DFT results

Within r2SCAN meta-GGA, the recoil ejection of O from the surface of bare α-quartz SiO2(0001), closed by siloxane bridges (kick 50° from the outward normal at a random open azimuth to the O atom, which has 2 O-Si bonds to the surface and is outermost, 1.44 nm² cell at 0 K) (remark: not checked against measurements) is found to have a frozen-atom removal energy (to take neutral O far away with every atom frozen) of 9.03 eV.
Ge on Se's site in free-standing monolayer InSe was studied in HSE06 hybrid DFT (remark: such values missed their lab check), where its transition level above valence band (+2/+1) equals -0.03 eV, its transition level below conduction band (+2/+1) equals 2.29 eV, its transition level relative to the vacuum level (+2/+1) equals -6.46 eV, its transition level above valence band (+1/0) equals 0.34 eV, its transition level below conduction band (+1/0) equals 1.93 eV and its transition level relative to the vacuum level (+1/0) equals -6.09 eV.
Within GGA-PBEsol, the band of the Si-H stretch of SiH bonded to three C (one mode per cell) at the reacting site before the step SiH2(g) + H* → SiH3* (at a surface Si atom at a step's edge; with very narrow terraces) on H-covered 4H-SiC(000-1) with bilayer steps (2.6 nm² cell) is found to have a harmonic wavenumber of 2061 cm-1.
Within PBE0-D3(BJ)//ωB97X-D3(BJ), the gas-phase dissociative ionization e⁻ + cyclopentanone → C5H7O (SMILES O=C1[CH]CCC1) + H⁺ + 2 e⁻ is found to have a thermochemical threshold energy at 0 K of 17.33 eV.
the gas-phase reaction Si(CH3)3(OCH3) + SiH3NHSiH3 → Si(CH3)3(N(SiH3)2) + CH3OH (second reactant: a molecular model of an imide bridge; surface modeled: silicon nitride) was studied in PW6B95-D3(BJ)//ωB97X-D3(BJ) (remark: not checked against measurements), where its reaction enthalpy at 298 K equals 29.2 kJ/mol.
Within rev-vdW-DF2, the Al3Ta(110) slab with one Ag atom substituted at the Ta site 4.0 Å below its Al-terminated surface is found to have a height of Ag above the clean surface's top atoms of -3.49 Å, a displacement of Ag from the lattice site of 0.49 Å, a distance from Ag to the nearest Al of 2.73 Å, a Bader charge of Ag of -1.16 e and a largest displacement of a host atom of 0.34 Å.
Within RPBE ΔSCF on r2SCAN+rVV10 geometries, a C atom (bonded to H and 2 C) of intact adsorbed acetylacetone (enol) on bare Cu(111) surface (surface coverage 1.14 nm⁻²) (remark: not checked against measurements) is found to have a core-level C 1s binding-energy shift (relative to C bonded to H and 2 C in gaseous Hacac, after adding the adsorbate-free surface's work function) of -1.14 eV.
Within r2SCAN on r2SCAN+rVV10 geometries, one Cl2 molecule in porous organosilicate glass (SiCOH) with a CH3:Si ratio of 2:3 (Si27C18O45H54 model) (remark: not checked against measurements; the glass is a bond-switching model; for the intact gas, which may also react with the glass; in some cells what the saddle joins is unconfirmed, or one of the path's saddles is unconfirmed, so the barrier may be too low, or the top is approximate, as no saddle converged, or a lower path may be missing, or the barrier is only a lower bound for its path) is found to have a barrier to permeation (highest point of the easiest path through the glass, relative to the free gas, median over 5 cells) of -0.07 eV and a barrier to diffusion (highest point of the easiest path through the glass, relative to the lowest site, median over 5 cells) of 0.15 eV.
Within transition-state theory on rev-vdW-DF2//r2SCAN+rVV10, the reaction [C2H6N]* + Ru(chd)(CO)3 → [C2H6N]Ru(chd)(CO)2* + CO (Ru(chd)(CO)3 = tricarbonyl(1,3-cyclohexadiene)ruthenium) at a full inhibitor layer of bis(dimethylamino)dimethylsilane (bound by SiMe2(NMe2)2 → SiC4H12N* + C2H6N*; 1.1 per nm²), less one molecule per cell, on clean TiN(100) surface (1.78 nm² surface unit cell, gas-phase pressure of 10 Pa) (remark: not checked against measurements; from a constrained structure, not a true saddle; with estimated vibrations) is found to have a log10 of the rate constant of the reaction from the adsorbed state in s⁻¹ (250 °C) of -8.0.
Cl replacing one P atom in isolated phosphorene was studied in HSE06 hybrid DFT (remark: such sites, shapes and spins missed their lab check), where its net spin moment (charge 0) equals 0.0 μB, its distance from the Cl atom to its nearest neighbour, P (charge 0) equals 2.06 Å, its Bader charge of the Cl atom (charge 0) equals -0.57 e, its net spin moment (charge -1) equals 1 μB, its distance from the Cl atom to its nearest neighbour, P (charge -1) equals 2.18 Å and its Bader charge of the Cl atom (charge -1) equals -0.53 e.
Within RPBE + dilute-defect thermodynamics, CaSi2 in R-3m, No. 166 (off-stoichiometric, +0.2 at.% Ca) (remark: the same calculation in r2SCAN missed its lab check on diffusion in compounds; a lower path may exist) is found to have an effective activation energy at 300 °C of diffusion by the Ca antisite-vacancy pair, formation plus migration (in the basal plane) of 1.73 eV and an effective activation energy at 300 °C of diffusion by the Si antisite-vacancy pair, formation plus migration (in the basal plane) of 6.93 eV.
A Zn atom (bonded to 4 O at 1.88 to 2.02 Å) in amorphous In-Zn oxide (In:Zn = 1:3) (defect-free, quenched sample 1) was studied in LAK on r2SCAN geometries (remark: such values missed their lab check; a learned potential made the glass), where its quadrupole coupling C_Q of ⁶⁷Zn equals -15.4 MHz.
Within r2SCAN meta-GGA, antimony-doped SiGe (F-43m) with a dopant concentration of 3.7×10²⁰ atoms/cm³ (1.56% of the silicon replaced) (periodically doped ordered alloy, neutral impurities, r2SCAN cell parameters from before doping, excluding SOC) (remark: the same calculation in HSE06 missed its lab check) is found to have a computed change in the band gap on doping (between the host-like band edges) of -0.011 eV.
Within r2SCAN meta-GGA, cerium-doped R3m InGaZnO4 with a dopant concentration of 1.4×10²¹ cm⁻³ (11.1% of the gallium sites) (crystal with separate Ga and Zn layers, neutral dopants in a periodic supercell, undoped r2SCAN lattice parameters, without SOC) (remark: the same calculation in HSE06 missed its lab check; dopant states pin the Fermi level, so the carrier count is an estimate) is found to have a computed change in the band gap on doping (between the host-like band edges) of 0.109 eV.
Within r2SCAN meta-GGA, an O atom (bonded to 3 Ga; 2.54 Å from the defect) at an O vacancy holding two H (charge +2; as one H on metal and a hydroxyl; the missing O was bonded to 3 Ga; nearest metals Ga at 1.6 Å, Ga at 2.1 Å, Ga at 2.7 Å, Ga at 2.9 Å and In at 3.4 Å) in a-InGaZnO4 (cooling rate 3 K/ps) (remark: not checked against measurements; a learned potential made the glass; includes a lasting rearrangement of the glass; without the cell's charged background, about 0.2 eV higher per unit of positive charge; with the core hole its sign may differ) is found to have an initial-state O 1s binding-energy shift (relative to its element's mean in the defect-free film) of 0.05 eV and an initial-state O 1s binding-energy shift (relative to the same atom without the defect) of -0.16 eV.
the gas-phase reaction RuH2(PF3)4 → RuH2(PF3)3 + PF3 was studied in a collision-limit estimate on r2SCAN-D4//PBE0-D3(BJ) with Lindemann falloff (remark: not checked against measurements), where its log10 of an upper bound on the rate constant in s⁻¹ (300 °C, in 100 Pa of N2) equals 1.5.